Computed values

R-type (parallel) bilayer GaSe with the stacking sequence AbbA BccB, ε_biaxial = -4%, registry given bottom first, anions in caps by r2SCAN+rVV10 (remark: not checked against measurements) → valence-band maximum (VBM) energy referenced to the upper vacuum level, at a fraction 0.20 of the path from Γ to K -5.991 eV, contribution of layer 1 from the bottom to the valence band maximum 49 %, contribution of layer 2 from the bottom to the valence band maximum 51 %, energy of the conduction band bottom at K with the top-side vacuum level set to zero -3.546 eV, fraction of the CBM state localized on layer 1 from the bottom 97 %, fraction of the CBM state localized on layer 2 from the bottom 3 %
AbC AbC-stacked parallel CdCl₂-on-ZrSe₂ heterobilayer, stacking written from the bottom layer up, anion sites capitalized, lattice mismatch fully accommodated by strain by rev-vdW-DF2 (remark: not checked against measurements) → VBM energy with the top-side vacuum level set to zero -5.741 eV, conduction band minimum relative to the top vacuum level -5.264 eV
an α-In2Se3-type monolayer of Ga2S2Se (S-Ga-S-Ga-Se from the bottom), relaxed from a polar start, fourfold metal below and sixfold above by DFT (PBEsol) (remark: not checked against measurements) → VBM energy with the top-side vacuum level set to zero -5.992 eV, conduction band minimum relative to the top vacuum level -5.040 eV
bilayer of H-MoSeTe (Se-Mo-Te from the bottom) on H-MoSeTe (Te-Mo-Se from the bottom) in AbA BcB stacking, bottom-up stacking notation, uppercase anions by optB86b-vdW (remark: not checked against measurements) → VBM energy with the top-side vacuum level set to zero -4.368 eV, conduction band minimum relative to the top vacuum level -3.742 eV